1. Al1 N5 Sc4 (space group C2/m), under biaxial strain of +3% in the (010) plane: PET-OMAD-S (machine-learned potential) strain energy 26.74 meV per atom, average in-plane stress (σxx + σyy)/2 (tensile > 0) 12.89 GPa
2. CaF2-type CoSi2, under biaxial strain of +0.8% in the (001) plane: PBEsol lowest zone-center optical phonon frequency (negative if imaginary) 330.0 cm^-1
3. stage-1 LiC6, under biaxial strain of -1.5% in the (0001) plane: GFN1-xTB (tight binding) V/N 8.3 Å^3/atom
4. SrSn2Sb2 (space group P-3m1): RPBE calculated band gap Eg 0.00 eV
5. Mg2 Ni1 (space group Fm-3m): MACE-MPA-0 (machine-learned potential) total-energy difference E − E_P6222 211.7 meV per atom
6. Mg2LaTe3F (space group P-6m2): PBEsol single-crystal elastic constant C13 33.07 GPa, single-crystal elastic constant C33 99.45 GPa, single-crystal elastic constant C44 29.31 GPa
7. Hf1 Nb1 O8 Si2 (space group P2), -1.2% [100] uniaxial strain: r2SCAN (remark: doubtful: the average over energy may be far from the value at the Fermi level itself, and can even change the other way) density of electronic states g(E) within roughly 0.4 eV on either side of the Fermi level 0.310 states/eV per atom
8. Al2 Cu1 Ir1 Ru2 (space group P4/mmm): PBE V/N 13.4 Å^3/atom